Simulation summary

formula  symmetry  system  functional  remark  formation energy [eV]
Pb2SnS2Te  P3m1  neutral Sn-on-Pb antisite (site 2 of 4), 36-atom cell, from the pure elements  HSE06 hybrid DFT  doubtful: the cells may differ in a second way, such as a distortion that only some of them made, so their differences needn't come from the stated change  0.28
Au5Cu7  C2/m, monoclinic  neutral vacant copper site (site 4 of 4), in the gold-rich limit, using a cell of 36 atoms  HSE06 hybrid DFT  doubtful: it includes the strain energy of another functional's geometry  0.74
Ca2Ga3Ir4Zn  P-4m2, tetragonal  neutral zinc-on-calcium antisite, 30 atoms per supercell, pure elements as reference  DFT (PBEsol)  -  2.62
RuV15  Pm-3m, cubic  neutral vacant vanadium site (site 4 of 4), in the ruthenium-rich limit, using a cell of 32 atoms  vdW-DF-cx  doubtful: it includes the strain energy of another functional's geometry  2.84
As4Ga6InP3  P1, triclinic  neutral vacant arsenic site (site 1 of 4), 28 atoms per supercell, pure elements as reference  optB88-vdW  doubtful: it includes the strain energy of another functional's geometry  2.80
AlC2Hf4Te  P-6m2, hexagonal  neutral aluminum-on-hafnium antisite (site 1 of 2), 32 atoms per supercell, pure elements as reference  revTPSS  doubtful: it includes the strain energy of another functional's geometry  2.58
CN4V2W3  P3m1, trigonal  neutral vanadium-on-tungsten antisite (site 3 of 3), 40 atoms per supercell, pure elements as reference  HSE06 hybrid DFT  doubtful: it includes the strain energy of another functional's geometry  -2.94
AlGa3N2Sb2  P1, triclinic  neutral vacant antimony site (next to 2 Al, 2 Ga and 4 Sb), 32 atoms per supercell, pure elements as reference  r2SCAN meta-GGA  -  0.76